Simulation summary

* PbBi$_2$Ta$_2$O$_9$ (Cmcm): r2SCAN hole effective mass along c 0.65 m_0, effective hole mass parallel to b 1.2 m_0
* KMoCl$_6$ (C2/c): r2SCAN+U+rVV10 effective hole mass parallel to b 9.3 m_0, hole effective mass m$_h$* at 2° from [100] 10 m_0, m$_h$* (2° from c*) 29 m_0
* Sr$_2$BiScO$_6$ (P2$_1$/c): r2SCAN m$_h$* (4° from c*) 4.0 m_0, effective hole mass parallel to b 4.4 m_0, hole effective mass m$_h$* at 4° from [100] 4.6 m_0
* C$_{17}$H$_{14}$Cu$_2$I$_2$NP (P-1): r2SCAN+rVV10 hole eff. mass (a direction) 2.9 m_0, effective hole mass parallel to b 30 m_0
* K$_2$PbHgI$_4$ (C2/m): r2SCAN+rVV10 hole band mass in a direction inclined at 2° to [001] 1.2 m_0, effective hole mass parallel to b 3.6 m_0, hole eff. mass (2° from bc-plane normal) 11 m_0
* K$_4$Os$_2$OCl$_{10}$ (I4/mmm): r2SCAN+rVV10 effective hole mass parallel to the ab plane 1.6 m_0
* K$_3$In$_3$SnBr$_8$ (R-3m): r2SCAN+rVV10 effective hole mass parallel to the ab plane 2.5 m_0, hole effective mass along c 7.2 m_0
* GaBF$_4$ (I-42m): r2SCAN effective hole mass parallel to the ab plane 4.4 m_0, hole effective mass along c 2.1 m_0
* RbHgICl2 (Pmmn): r2SCAN+rVV10 effective hole mass parallel to b 1.0 m_0, hole eff. mass (a direction) 2.8 m_0, hole effective mass along c 3.2 m_0
* C$_3$H$_5$N$_3$O$_8$ (Cmc2$_1$): r2SCAN+rVV10 hole effective mass along c 4.4 m_0
* C6H10Cl2N2 (C2/c): r2SCAN+rVV10 hole band mass in a direction inclined at 5° to [001] 1.6 m_0, hole eff. mass (5° from bc-plane normal) 4.2 m_0, effective hole mass parallel to b 8.6 m_0
* K2NaV5O14·5H2O (P-1): r2SCAN hole mass m$_h$ at 8 degrees from [1−10] 29 m_0
* SrZnNi$_2$F$_8$ (Cmmm): r2SCAN+U hole eff. mass (a direction) 3.8 m_0, effective hole mass parallel to b 40 m_0
* Rb$_2$AgRhBr$_6$ (P-3m1): r2SCAN+rVV10 effective hole mass parallel to the ab plane 3.9 m_0, hole effective mass along c 2.1 m_0
* BaHgBe$_2$F$_8$ (C2/m): r2SCAN effective hole mass parallel to b 8.1 m_0, hole effective mass perpendicular to the bc plane 11 m_0
* Cs3TeF8 (I-42m): r2SCAN effective hole mass parallel to the ab plane 12 m_0, hole effective mass along c 12 m_0
* CrVO$_2$Br$_2$ (Pmm2): r2SCAN+U+rVV10 effective hole mass parallel to b 1.6 m_0, hole eff. mass (a direction) 4.2 m_0, hole effective mass along c 10 m_0
* Ba3CaF8 (I4/mmm): r2SCAN effective hole mass parallel to the ab plane 4.8 m_0, hole effective mass along c 4.2 m_0
* SrTb2O4 (Pnma): r2SCAN hole effective mass along c 2.9 m_0, hole eff. mass (a direction) 3.1 m_0, effective hole mass parallel to b 3.9 m_0
* YVSe2S2 (P-1): r2SCAN+rVV10 hole mass m$_h$ at 12° off the b-axis 0.55 m_0, hole mass m$_h$ at 7 degrees from [101] 2.4 m_0, hole mass m$_h$ at 17 degrees from [10−1] 4.5 m_0
* C$_{16}$H$_{12}$CdN$_6$O$_4$ (C2/c): r2SCAN+rVV10 hole mass m$_h$ at 20 degrees from [101] 6.1 m_0, effective hole mass parallel to b 22 m_0
* Y3Ga5SiO14 (P3): r2SCAN effective hole mass parallel to the ab plane 11 m_0, hole effective mass along c 3.9 m_0
* BaZnV2O7 (barium zinc pyrovanadate) (P21/c, monoclinic): r2SCAN hole effective mass m$_h$* at 2° from [100] 2.1 m_0, m$_h$* (2° from c*) 20 m_0, effective hole mass parallel to b 24 m_0
* CuMgAs$_2$O$_7$ (P2$_1$/c): r2SCAN m$_h$* (4° from c*) 41 m_0
* EuLuSi$_4$N$_7$ (P6$_3$mc): r2SCAN effective hole mass parallel to the ab plane 13 m_0, hole effective mass along c 20 m_0
* monoclinic lanthanum dititanate: r2SCAN hole eff. mass (a direction) 5.1 m_0, effective hole mass parallel to b 6.8 m_0, out-of-plane hole effective mass (⊥ ab) 8.2 m_0
* Sr$_2$Fe$_2$OSe$_2$F$_2$ (I4/mmm): r2SCAN effective hole mass parallel to the ab plane 3.8 m_0
* Rb2UF6 (rubidium hexafluorouranate(IV)) (Immm, orthorhombic): r2SCAN+U hole eff. mass (a direction) 7.3 m_0
* Rb$_2$CeCoO$_4$ (I-4): r2SCAN+U effective hole mass parallel to the ab plane 6.6 m_0, hole effective mass along c 7.8 m_0
* TlCu$_2$Br$_2$Cl (Cmcm): r2SCAN+rVV10 hole effective mass along c 2.3 m_0, hole eff. mass (a direction) 5.6 m_0, effective hole mass parallel to b 16 m_0
* Pb$_2$GeS$_4$ (P2$_1$/c): r2SCAN+rVV10 hole mass m$_h$ at 3 degrees from [10−1] 0.58 m_0, effective hole mass parallel to b 1.0 m_0, hole mass m$_h$ at 22 degrees from [101] 2.8 m_0
* AlB$_{12}$H$_{12}$ (P-1): r2SCAN+rVV10 hole mass m$_h$ at 13 degrees from [101] 4.7 m_0, hole mass m$_h$ at 16 degrees from [10−1] 11 m_0, effective mass of holes at 6° to the ac-plane normal 46 m_0